DFT results

With r²SCAN, we obtain for orthorhombic W₂Nb (100) [#65] (8.0 Å film) a work function φ of 4.12 eV.
Calculations on orthorhombic TiAgYS₄ [#74] with r²SCAN yield a volume per atom of 22.1 A^3/atom.
Calculations on a (111)-oriented slab of Rh₃Ta (about 11 Å thick, with Pd for the outermost Rh) with vdW-DF3-opt2 yield a work function φ of 5.33 eV.
Calculations on Cd substituting for In (site 1 of 2) in AuCuIn2Te4 [I-4] (10% Cd) with r²SCAN yield an a of 6.325 angstrom, a unit-cell edge length c of 12.66 angstrom, a mean dopant–neighbour distance over the 4 closest atoms of 2.833 angstrom and a volume change per atom of -0.395 %.
With HSE06, we obtain for Si incorporated on the As sublattice (Si(As)) (6-fold site) in a sheet of arsenic triselenide (6.25% Si) a computed max. energy gap near EF of 0.791 eV and a highest spin moment of any atom of 0.074 Bohr magnetons.
With r²SCAN, we obtain for Cd incorporated on the Au sublattice (Cd(Au)) (7-fold site) in triclinic Bi₂SnAu₂ [#2] (1 in 12) (remark: doubtful: it includes the strain energy of another functional's geometry) a ΔE_sub of 0.74 eV.
Calculations on the (010) surface of Si3C2Ge [Cm] (9.3 Å film) with vdW-DF3-opt2 (remark: doubtful: it includes the strain energy of another functional's geometry) yield an E_surf of 1.41 J/m².
Calculations on Bi incorporated on the Te sublattice (Bi(Te)) in tetragonal GaNaTe₂ [#122] (1 in 16) with HSE06 yield a computed E_gap (HOMO-LUMO) of 1.084 eV, a total spin moment ms of the cell of 1 Bohr magnetons and a highest spin moment of any atom of 0.390 Bohr magnetons.
Calculations on neutral antisite Cu on the Al sublattice (Cu(Al)) (site 2 of 3) in orthorhombic Al₄Cu₂NiIr [#35] (32-atom cell) with LDA yield a density of electronic states g(E) within roughly 0.4 eV on either side of the Fermi level of 0.237 states/eV per atom.
Calculations on tetragonal AgRh₂Y₃ [#123] with GGA-PBEsol (remark: without LO-TO splitting) yield a highest optical phonon frequency at Γ of 194 cm^-1.
With SOGGA, we obtain for orthorhombic Sn₃Au₃Sr (010) [#59] (11.2 Å film) a density of electronic states g(E) within roughly 0.2 eV on either side of the Fermi level of 0.369 states/eV per atom.
With r2SCAN+rVV10, we obtain for Fe incorporated on the Ti sublattice (Fe(Ti)) in tetragonal AgTi₂ [#139] (1 in 18) a density of electronic states g(E) within roughly 0.4 eV on either side of the Fermi level of 0.715 states/eV per atom, a spin polarization P close to the Fermi level of 0.19 %, a total spin moment ms of the cell of 4.486 Bohr magnetons and a highest spin moment of any atom of 3.132 Bohr magnetons.
Calculations on a neutral Mo vacancy (V(Mo)) (next to 5 S and 1 Se) in monoclinic Mo₃NbS₇Se [#8] (24-atom cell) with LDA (remark: doubtful: the cell, or its vacuum, may be too small for this result) yield a density of electronic states g(E) within roughly 0.4 eV on either side of the Fermi level of 0.452 states/eV per atom.
Calculations on rhombohedral Mo₃Ta₄ [#160] with BEEF-vdW (remark: doubtful: it includes the strain energy of another functional's geometry) yield a formation enthalpy of -0.10 eV per atom.
With MACE-MPA-0 (machine-learned potential), we obtain for orthorhombic InMn₅Ti₃ [#44] a formation enthalpy of -0.08 eV per atom.
With r2SCAN+rVV10, we obtain for a neutral Cs interstitial (Csᵢ) in tetragonal MnAuCs₂Br₆ [#139] (30-atom cell) a computed max. energy gap near EF of 0.933 eV and a computed E_gap (HOMO-LUMO) of 0.000 eV.
With GGA-PBEsol, we obtain for tetragonal Bi₂Pd₄Sr [#140] a bulk modulus of 95 GPa.
With PET-MAD-S 1.6 (machine-learned potential), we obtain for the (001) surface of Sr2LaF8 [Immm] (18.2 Å film) an E_surf of 0.84 J/m².
With r²SCAN, we obtain for monoclinic Ag₅Pt₇ (100) [#10] (17.8 Å film) a work function φ of 5.18 eV.
With HSE06, we obtain for rhombohedral CrInO₃ (0001) [#148] (9.4 Å film) an ionization energy of 5.72 eV.
With r2SCAN+SOC, we obtain for In incorporated on the Ag sublattice (In(Ag)) (site 3 of 3) in monoclinic CuAg₂ [#12] (1 in 24) (remark: doubtful: it includes the strain energy of another functional's geometry) a ΔE_sub of -0.27 eV.
Calculations on a neutral H interstitial (Hᵢ) in cubic MoCa₆O₈ [#225] (30-atom cell) with GGA-PBEsol yield a largest displacement magnitude among host-lattice atoms of 0.378 angstrom.
With rev-vdW-DF2, we obtain for a neutral Ga interstitial (Gaᵢ) in tetragonal Ga₄Zn₃PtLa₂ [#115] (30-atom cell) a density of electronic states g(E) within roughly 0.4 eV on either side of the Fermi level of 0.342 states/eV per atom.
With r2SCAN+SOC, we obtain for Zr incorporated on the Hf sublattice (Zr(Hf)) in cubic Co₇Hf₄Ge₆ [#229] (1 in 8) a density of electronic states g(E) within roughly 0.4 eV on either side of the Fermi level of 0.491 states/eV per atom.